Task: estimate the HSE06 result for BiIrTe (Pca2_1, No. 29).
Answer: computed VBM–CBM gap 0.84 eV

Q: What does PBEsol+SOC give for CdIO2Sb (P2_1/m, No. 11)?
A: The computed VBM–CBM gap is 1.46 eV.

Q: What does WC give for HfAuAl (F-43m)?
A: The computed VBM–CBM gap is 0.65 eV.

Q: What does PBEsol+DMFT give for Ni2RhTi (I4/mmm, No. 139)?
A: The computed VBM–CBM gap is 0.00 eV.

Task: estimate the PBEsol result for GeO4Zr (Cmmm, No. 65) (biaxial ε∥ = +3%, (001) plane).
Answer: computed VBM–CBM gap 1.31 eV

Q: What does vdW-DF-cx give for Ga2MgSrZn (I-4m2, No. 119)?
A: The computed VBM–CBM gap is 0.00 eV.

Q: What does HSE06 give for Rb2PdF3Br (Amm2)?
A: The computed VBM–CBM gap is 2.98 eV.

Task: estimate the PBEsol result for Al3FeMn2 (P4/mmm, No. 123) (under +6.75% shear between [001] and [110]).
Answer: computed VBM–CBM gap 0.00 eV